Calculated properties

- aqueous-phase redox equilibrium [SnF(OH)4(H2O)]⁻ + 2 e⁻ + 2 H⁺ ⇌ [SnF(OH)2]⁻ + 3 H2O: ωB97M-V/SMD//B3LYP-D4 with 12 explicit outer waters plus a DLPNO-CCSD(T) correction found without them (remark: the method's mean absolute error on like measurements is 0.09 V) standard reduction potential vs SHE -0.02 V
- gaseous AlH(iBu), name: hydrido(isobutyl)aluminium: ωB97M-V without VV10//ωB97X-D3(BJ) dipole moment 1.07 D
- one Au atom on free-standing pristine monolayer 1H-WS2: r2SCAN+rVV10 (remark: this method missed its lab check) binding energy (at its deepest site, against the free atom, positive if bound) 0.97 eV, energy relative to the free atom (at the transition state for passing through) 6.18 eV, energy relative to bulk Au (at its deepest site) 2.85 eV, energy relative to bulk Au (at the transition state for passing through) 9.99 eV
- a-Al2O3 with F coverage of 7.2 nm⁻², surface F atom (bonded to 2 Al; 0.1 Å above the adsorbate-free surface's top heavy atom) beside reacted MoF6 (turned into F6MoO (with O from the slab, on Al)), coverage = 0.90/nm2: r2SCAN on r2SCAN+rVV10 geometries (remark: one small patch, and a learned potential made the glass; the surface is metastable, as it has a lower form; other products may be lower) Bader charge of F (ground state) -0.87 e, Bader charge of F (with the core hole, counting its charge) -0.03 e
- wurtzite AlN with 16.7% Zn and 16.7% Ti on the cation sublattice, (0001) film, 0% biaxial strain, one Al32Zn8Ti8N48 SQS: r2SCAN+rVV10 (remark: not checked against measurements) static permittivity perpendicular to c (at fixed strain) 9.90, static permittivity along c (at fixed strain) 12.30
- ilmenite-type YScO3, stress-free: DFT-PBEsol (remark: not checked against measurements; the ilmenite-type cell's phonons weren't tested) energy relative to the perovskite phase 216.2 meV per formula unit
- tetragonal Hf2Si in I4/mcm, No. 140, grain-boundary-free, perfectly rough surfaces (p = 0), orientationally averaged: r2SCAN+SOC + a Boltzmann size-effect model (remark: not checked against measurements; its bulk resistivity comes from a calculation that missed its lab check) square-wire resistivity at 295 K (5 nm wide) 82.3 μΩ cm, square-wire resistivity at 295 K (10 nm wide) 55.1 μΩ cm, square-wire resistivity at 295 K (20 nm wide) 41.1 μΩ cm, square-wire resistivity at 295 K (50 nm wide) 32.9 μΩ cm
- splitting of the silicon model compound Si(SiH3)(OH)2-SiH3 at the Si-Si bond by NH3 in water, explicit solvation by 3 further H2O, 1 mol dm⁻³ etchant, by an associative mechanism: ωB97M-V/SMD//B3LYP-D4 (remark: this method missed its lab check; the change with temperature is unreliable) Gibbs energy barrier at 80 °C (largest rise from the reactants or any minimum reached first) 100.5 kJ/mol, log10 of the Eyring rate per bond in s⁻¹ (80 °C, 1 mol/L of etchant) -2.0
- alpha-GeTe, substitutional B on the Ge site: DFT-HSE06 (remark: spin-orbit coupling matters here, and is left out; a charge may not be stable; this method missed its lab check) transition level above valence band (0/-1) 0.69 eV, transition level below conduction band (0/-1) 0.03 eV
- amorphous InZnO_x (In/Zn = 1/3), Zn atom (neighbours O at 1.93, 1.95, 2.03 and 2.05 Å; nearest metal Zn at 2.55 Å; 1.83 Å from the defect) at an O vacancy (charge +2; the missing O was bonded to 2 In and 2 Zn; nearest metals Zn at 1.8 Å, Zn at 2.4 Å, In at 2.6 Å, Zn at 2.6 Å and In at 2.7 Å): HSE06 on r2SCAN geometries (remark: such values missed their lab check; a learned potential made the glass) quadrupole coupling C_Q of ⁶⁷Zn 18.1 MHz, field-gradient asymmetry η 0.47
- amorphous In-Ga oxide (In:Ga = 2:1), In atom (bonded to 5 O; 3.85 Å from the defect) at interstitial H (charge +1; as a hydroxyl; nearest metals In at 2.4 Å, In at 2.6 Å, In at 2.7 Å, In at 2.7 Å and Ga at 2.9 Å): LAK on r2SCAN geometries (remark: such values missed their lab check, which had only other elements; a learned potential made the glass) quadrupole coupling C_Q of ¹¹⁵In -272 MHz
- gas-phase dissociation Ti(OiPr)3⁻ → Ti(OiPr)2 + OiPr⁻: ωB97M-V//ωB97X-D3(BJ) (remark: not checked against measurements) dissociation energy at 0 K 3.09 eV
- 4H-SiC, polytype 4H: DFT-r2SCAN lattice constant a 3.076 Å, lattice constant c 10.071 Å [experiment: a = 3.081, c = 10.085 Å (4H)]
- a-In–Ga–Zn–O with cation ratio In:Ga:Zn = 4:2:3, O atom (bonded to 3 In; 3.98 Å from the defect) at interstitial H (charge -1; as H on metal; nearest metals Zn at 1.8 Å, In at 1.9 Å, Zn at 3.0 Å, Zn at 3.1 Å and In at 3.2 Å): HSE06 on r2SCAN geometries (remark: such values missed their lab check; a learned potential made the glass; usually not the lowest form at this charge) quadrupole coupling C_Q of ¹⁷O 5.37 MHz
- reaction cyclo[CCHCHCHCHCH]* → CHCHCHCHCHC* on Al-terminated γ-TiAl(110): optB88-vdW//rev-vdW-DF2 (remark: the same calculation in rev-vdW-DF2 missed its lab check) activation barrier from the adsorbed reactant 0.74 eV
- gaseous AlHI2⁺, doublet, cation of: hydridodiiodoaluminium: ωB97X-D3(BJ) zero-point energy 0.234 eV
- the gas-phase reaction Ir(Me-amd)(CO)2 + H2 → IrH(CO)2 + HMe-amd, Me-amd: N,N'-dimethylacetamidinato: PBE0-D3(BJ) (remark: not checked against measurements) reaction enthalpy at 298 K 167.6 kJ/mol, reaction entropy at 298 K and 1 bar 69 J/(mol K)
- SiO2(101) (α-cristobalite, single SiOH: 4.9 nm⁻²), surface O atom (bonded to Si, and to Al of the adsorbate; 0.4 Å below the adsorbate-free surface's top heavy atom) beside the adsorbed product of the step O-AlMe(OiPr)* + NH3 → O-Al(NH2)(OiPr)* + CH4 (earlier: AlMe2(OiPr) monomer binds at O-H and loses Me as CH4), coverage = 0.61/nm2: PBEsol ΔSCF on r2SCAN+rVV10 geometries (remark: its lab check passed, but had no case like this; the product may have lower forms) core-level O 1s binding energy (from the vacuum level of the adsorbate-free surface, calibrated to one measured line) 536.92 eV, core-level O 1s binding-energy shift (relative to the substrate's own line) -1.02 eV
- zinc-blende Ge0.5Si0.5 in F-43m, No. 216, substitutional Ba on the Si site: DFT-HSE06 (remark: not converged with the cell's size; a charge may not be stable) transition level above valence band (0/-1) 0.73 eV, transition level below conduction band (0/-1) 0.36 eV
- P21/c monoclinic phase of Hf0.5Zr0.5O2 with Fe dopants at 12.5% of cation sites and charge-neutralizing O vacancies at 3.12% of sites, unstressed, disorder represented by a single Hf14Zr14Fe4O62 quasirandom cell: DFT (LDA) (remark: not checked against measurements; the gap is narrow, which makes responses unsure) mean optical permittivity 5.45
- the reaction PH3* → PH2* + H* on Si-terminated CoSi2(111): rev-vdW-DF2 (remark: this method missed its lab check) activation barrier from the adsorbed reactant 0.90 eV, energy of the transition state relative to the gas-phase reactant -0.36 eV
- gas-phase ion-pair formation e⁻ + GaHEt → GaEt⁺ + H⁻ + e⁻: ωB97M-V//ωB97X-D3(BJ) (remark: not checked against measurements) thermochemical threshold energy at 0 K 8.23 eV
- hexagonal InN in P63mc, No. 186, intrinsic I1 fault on the (0001) plane, 3% compressive strain normal to the plane, including the work done against the constant normal stress, periodic repeat of 47 Å: HSE06 on r2SCAN geometries (remark: not checked against measurements) computed band gap narrowing 0.030 eV, valence band edge relative to the perfect crystal's 0.008 eV, conduction band edge relative to the perfect crystal's -0.021 eV, computed band gap without the fault 0.820 eV
- low-density non-crystalline InGaZnO4 (mass density 4.75 g/cm³), H atom (neighbours Ga at 1.64 Å (which has 3 O), In at 1.98 Å (4 O); nearest O at 2.64 and 2.73 Å) at an O vacancy holding two H (charge 0; as two H on metals; the missing O was bonded to 2 In and 1 Ga; nearest metals Ga at 1.7 Å, In at 2.0 Å, In at 2.4 Å, Ga at 3.3 Å and Zn at 3.8 Å): HSE06 on r2SCAN geometries (remark: such values missed their lab check, which had only other elements; a learned potential made the glass) quadrupole coupling C_Q of ²H 0.085 MHz, field-gradient asymmetry η 0.03